Q: What does r2SCAN+rVV10 give for Sr:Hf<sub>0.5</sub>Zr<sub>0.5</sub>O<sub>2</sub>, monoclinic P21/c, with Sr on 3.12% of cation sites, compensating V_O on 1.56% and uncompensated V_O on 1.56% of O sites (no applied stress, one SQS realization with cell contents Zr<sub>16</sub>Hf<sub>15</sub>SrO<sub>62</sub>)?
A: The mean Born effective charge of Sr is 2.37 e, the mean Born effective charge of Hf is 5.14 e, the mean Born effective charge of Zr is 5.18 e and the mean Born effective charge of O is -2.62 e.

Task: estimate the r2SCAN+rVV10 result for m-phase Hf<sub>0.5</sub>Zr<sub>0.5</sub>O<sub>2</sub> (P21/c) containing strontium at 6.25% and tungsten at 6.25% of all cations (no applied stress, one SQS realization with cell contents Hf<sub>14</sub>Zr<sub>14</sub>Sr<sub>2</sub>W<sub>2</sub>O<sub>64</sub>).
Answer: mean Born effective charge of Sr 2.64 e, mean Born effective charge of Hf 5.21 e, mean Born effective charge of Zr 5.31 e, mean Born effective charge of W 6.84 e and mean Born effective charge of O -2.60 e